DFT results

Crystal, System, Method, Remark, Binary-collision lower limit on the He ion energy needed for the threshold recoil [eV], Binary-collision lower limit on the Ne ion energy needed for the threshold recoil [eV], Binary-collision lower limit on the Ar ion energy needed for the threshold recoil [eV], Binary-collision lower limit on the Kr ion energy needed for the threshold recoil [eV], Binary-collision lower limit on the Xe ion energy needed for the threshold recoil [eV], Lowest primary electron energy able to impart the threshold recoil [keV]
"GaN(0001), with three F for every four top Ga atoms", "recoil ejection of Ga from the surface, kick along the outward normal to the Ga atom, which has 3 Ga-N and 2 Ga-F bonds to the surface and lies 1.78 Å below the highest atom, 1.05 nm² cell at 0 K", r2SCAN molecular dynamics, "not checked against measurements; it passes close to another atom; from the kinematics of one elastic head-on hit from behind, so not a sputtering threshold", 69.8, 20.6, 15.5, 14.5, 15.8, 341
"copper (110) (clean starting surface, added nitrogen coverage 16.7 nm⁻²)", "recoil ejection of N from the surface, 0.72 nm² slab at 0 K, N launched along the outward normal from 0.05 Å below the top atom, 4 bonds to substrate Cu", r2SCAN molecular dynamics, "this method missed its lab check on differences between elements' cohesive energies; from the kinematics of one elastic head-on hit from behind, so not a sputtering threshold", 8.66, 6.19, 7.79, 12.2, 17.2, 36.9
"reconstructed a-InGaZnO4 surface with OH, where Br has displaced OH at 3.4 per square nanometre", "recoil ejection of Zn from the surface, kick along the outward normal to Zn, 3 Zn-O and 1 Zn-Br bonds to the surface, 1.80 Å below the highest atom, 1.16 nm² cell at 0 K", r2SCAN molecular dynamics, "not checked against measurements; it probably has to squeeze past another atom; a learned potential made the glass; from the kinematics of one elastic head-on hit from behind, so not a sputtering threshold", 59.7, 18.0, 13.8, 13.2, 14.6, 299
"bare CoSi2(111), ending in a Si-Co-Si trilayer", "recoil ejection of Si from the surface, kick along the outward normal to the Si atom, which has 3 Si-Si and 3 Si-Co bonds to the surface and is outermost, 1.10 nm² cell at 0 K", r2SCAN molecular dynamics, "not checked against measurements; from the kinematics of one elastic head-on hit from behind, so not a sputtering threshold", 15.6, 6.98, 7.01, 9.04, 11.7, 80.6
"initially bare amorphous HfO2, then modified (added HCl: 0.8 per nm²)", "recoil ejection of Cl from the surface, kick along the outward normal to the Cl atom, which has 1 Cl-Hf bond to the surface and is outermost, 1.19 nm² cell at 0 K", r2SCAN molecular dynamics, "not checked against measurements; it probably comes clear as an ion, and the cost of making it neutral is counted; a learned potential made the glass; from the kinematics of one elastic head-on hit from behind, so not a sputtering threshold", 16.6, 6.56, 6.09, 7.26, 9.06, 90.1
clean m-WO3(001), "recoil ejection of O from the surface, momentum imparted along the outward normal to the topmost atom, O, held to the surface by 1 O-W bond, 1.08 nm² surface cell at 0 K", r2SCAN molecular dynamics, "not checked against measurements; from the kinematics of one elastic head-on hit from behind, so not a sputtering threshold", 12.6, 8.19, 9.90, 15.0, 20.9, 55.9
"Cl-modified MgO(100) (O → 2 Cl, 5.7 per nm²), initially bare", "recoil ejection of Mg from the surface, 1.41 nm² slab at 0 K, Mg launched along the outward normal from 1.42 Å below the top atom, 6 bonds to substrate Cl", r2SCAN molecular dynamics, "not checked against measurements; it probably has to squeeze past another atom; from the kinematics of one elastic head-on hit from behind, so not a sputtering threshold", 23.1, 11.3, 11.9, 16.1, 21.3, 112
"initially bare Mo(100), then modified (added F: 10.1 per nm²)", "recoil ejection of F from the surface, kick along the outward normal to the F atom, which has 2 F-Mo bonds to the surface and is outermost, 0.79 nm² cell at 0 K", r2SCAN molecular dynamics, "this method missed its lab check on differences between elements' cohesive energies; the fragment may still share charge with the slab where its flight was stopped; from the kinematics of one elastic head-on hit from behind, so not a sputtering threshold", 9.91, 5.70, 6.52, 9.46, 12.9, 47.2